According to GGA-PBEsol, the band of the O-H stretch of OH bonded to Si (mixed with the O-H stretch of OH bonded to B and Hf; 2 modes per cell) at the reacting site after the step B-O-H* + HfCl4 → B-O-HfCl3* + HCl (earlier: BCl3 binds at O-H and loses Cl as HCl, then H2O replaces the grafted group's Cl with OH, releasing HCl (twice)) on hydroxylated α-cristobalite SiO2(101) (single silanols, 4.9 OH/nm²) (cell area 1.6 nm²) (remark: the product may have lower forms) has a mean internuclear distance r of the bonds taking part in the stretch of 0.977 angstrom. According to r2SCAN+rVV10, the band of the antisymmetric C-H stretch of CH2 bonded to C and three Ru (one mode per cell) at the reacting site after the step ZnEt* → Zn* + Et* (earlier: ZnEt2 dissociates at its bond to Et) on pristine Ru(0001) slab (cell area 1.0 nm²) (remark: the product may have lower forms) has a mean internuclear distance r of the bonds taking part in the stretch of 1.153 angstrom and a Cartesian force constant of the bonded pair projected onto the bond axis of 17.1 eV/Å². According to rev-vdW-DF2, the band of the Si-N stretch of NH2 bonded to Si (mixed with the motion of the slab's own bonds; 4 modes per cell) at the reacting site before the step N-H* + SiMe3(NMe2) → N-SiMe2(NMe2)* + CH4 on β-Si3N4(0001) with 6.0 NH2 and 6.0 NH per nm² (1.5 nm² cell) has a mean internuclear distance r of the bonds taking part in the stretch of 1.741 angstrom. At the r2SCAN+rVV10 level, the band of the symmetric C-H stretch of CH3 bonded to C (3 modes per cell) at the reacting site before the step O-SiH2(NHtBu)* + H2O → O-SiH2(OH)* + tBuNH2 (earlier: SiH2(NHtBu)2 binds at O-H and loses NHtBu as tBuNH2) on a-InGaZnO4 terminated by OH at an areal density of 6.9 nm⁻² (cell area 1.2 nm²) (remark: one small patch, and a learned potential made the glass) shows a mean internuclear distance r of the bonds taking part in the stretch of 1.095 angstrom and a Cartesian force constant of the bonded pair projected onto the bond axis of 29.3 eV/Å². At the GGA-PBEsol level, the band of the O-H stretch of OH bonded to two Hf (one mode per cell) at the reacting site after the step O-H* + O-MoO2Cl* → (O)2MoO2* + HCl (earlier: MoO2Cl2 binds at O-H and loses Cl as HCl) on OH-covered monoclinic HfO2(-111) (2.3 terminal OH nm⁻², 2.3 bridging OH nm⁻²) (cell area 1.3 nm²) (remark: other bonds also changed, which the equation doesn't show; the product may have lower forms) shows a mean internuclear distance r of the bonds taking part in the stretch of 0.970 angstrom. At the rev-vdW-DF2 level, the band of the antisymmetric C-H stretch of CH3 bonded to N (mixed with the antisymmetric C-H stretch of CH3 bonded to C; the higher in wavenumber of 2 such; one mode per cell) at the reacting site after the step Si-H* + Hf(NEtMe)4 → Si-Hf(NEtMe)3* + HNEtMe on H/Si0.5Ge0.5(100)-(2×1) with two H per dimer (one on each atom) (cell area 1.2 nm²) (remark: one random arrangement of the alloy; the product may have lower forms) shows a mean internuclear distance r of the bonds taking part in the stretch of 1.101 angstrom. According to r2SCAN+rVV10, the band of the symmetric C-H stretch of CH3 bonded to Ir (one mode per cell) at the reacting site after the step Pt(MeCp)Me3 → Pt(MeCp)Me2* + Me* on bare Ir(111) (1.0 nm² cell) (remark: other bonds also changed, which the equation doesn't show; the product may have lower forms) has a mean internuclear distance r of the bonds taking part in the stretch of 1.093 angstrom and a Cartesian force constant of the bonded pair projected onto the bond axis of 29.9 eV/Å². According to r2SCAN+rVV10, the band of the S-H stretch of weakly hydrogen-bonded SH bonded to Si and Zn (one mode per cell) at the reacting site after the step S-H* + SiMe3(NMe2) → S-SiMe3* + HNMe2 on one-third dissociated H2S monolayer on zinc-blende ZnS(110) (one molecule per surface Zn, fragments SH and H) (cell area 1.2 nm²) (remark: the product may have lower forms) has a mean internuclear distance r of the bonds taking part in the stretch of 1.349 angstrom, a Cartesian force constant of the bonded pair projected onto the bond axis of 24.0 eV/Å² and a H-bond length d(H···S) of 2.90 angstrom. At the rev-vdW-DF2 level, the band of the Ge-N stretch of NH2 bonded to Ge (mixed with the wag of NH2 bonded to Ge; one mode per cell) at the reacting site after the step NH3(g) → NH2* + H* (at the two atoms of one dimer (bare Ge and bare Ge)) on Si(001)-(2×1) surface terminated with hydrogen except at the reaction site (cell area 2.4 nm²) (remark: the product may have lower forms) shows a mean internuclear distance r of the bonds taking part in the stretch of 1.875 angstrom. At the r2SCAN+rVV10 level, the band of the O-H stretch of OH bonded to two La (one mode per cell) at the reacting site after the step O-H* + MoO2Cl2 → O-MoO2Cl* + HCl on La2O3(0001) (hexagonal, hydroxylated, 10.0 OH/nm²) (cell area 1.2 nm²) (remark: one of several forms of this termination; the product may have lower forms) shows a mean internuclear distance r of the bonds taking part in the stretch of 0.961 angstrom and a Cartesian force constant of the bonded pair projected onto the bond axis of 50.2 eV/Å². At the GGA-PBEsol level, the band of the symmetric N-C stretch of CH3 bonded to N (one mode per cell) at the reacting site after the step SiMe3(NMe2) → SiMe3* + NMe2* on clean GaAs(110) (cell area 1.4 nm²) (remark: the product may have lower forms) shows a mean internuclear distance r of the bonds taking part in the stretch of 1.439 angstrom. According to r2SCAN+rVV10, the band of the symmetric C-H stretch of CH3 bonded to Pt (one mode per cell) at the reacting site after the step Pt(MeCp)Me3 → Pt(MeCp)Me2* + Me* on pristine Mo(110) slab (cell area 1.1 nm²) (remark: other bonds also changed, which the equation doesn't show; the product may have lower forms) has a mean internuclear distance r of the bonds taking part in the stretch of 1.095 angstrom and a Cartesian force constant of the bonded pair projected onto the bond axis of 29.9 eV/Å². At the GGA-PBEsol level, the band of the Mo-Cl stretch of Cl bonded to Mo (mixed with the antisymmetric Ti-N stretch of N bonded to Mo and three Ti; one mode per cell) at the reacting site after the step N-H* + MoO2Cl2 → N-MoO2Cl* + HCl on TiN(111), with a full layer of NH in the places of the next N (0.9 nm² cell) (remark: an idealized termination; the product may have lower forms) shows a mean internuclear distance r of the bonds taking part in the stretch of 2.302 angstrom. At the GGA-PBEsol level, the band of the O-H stretch of OH bonded to Al (the higher in wavenumber of 2 such; one mode per cell) at the reacting site before the step O-H* + HfCl4 → O-HfCl3* + HCl on a-Al2O3 terminated by OH at an areal density of 7.2 nm⁻² (cell area 1.1 nm²) (remark: one small patch, and a learned potential made the glass; other bonds also changed, which the equation doesn't show) shows a mean internuclear distance r of the bonds taking part in the stretch of 0.966 angstrom. According to r2SCAN+rVV10, the band of the antisymmetric C-H stretch of CH3 bonded to Al (2 modes per cell) at the reacting site before the step Cl* + AlMe2* → AlMe2Cl (earlier: AlMe2Cl monomer dissociates at its bond to Cl) on pristine Rh(111) slab (cell area 1.0 nm²) has a mean internuclear distance r of the bonds taking part in the stretch of 1.094 angstrom and a Cartesian force constant of the bonded pair projected onto the bond axis of 30.1 eV/Å².